DFT results

SOGGA gives a neutral manganese-on-hafnium antisite (Mn_Hf) (14-fold site) in Hf6MnAs2 (space group P31m, no. 157) (supercell size: 27 atoms) a DOS near E_F (about ±0.4 eV) of 0.808 states/eV per atom, a spin polarization P close to the Fermi level of 0.46 %, a total spin magnetic moment of the cell of 1.2 Bohr magnetons and a largest local magnetic moment (spin contribution) of 1.838 Bohr magnetons.

DFT (PBEsol) gives a neutral palladium vacancy (V_Pd) (10-fold site) in Ti3Co2Pd2As4 (space group Pm, no. 6) (supercell size: 33 atoms) a DOS near E_F (about ±0.4 eV) of 0.687 states/eV per atom.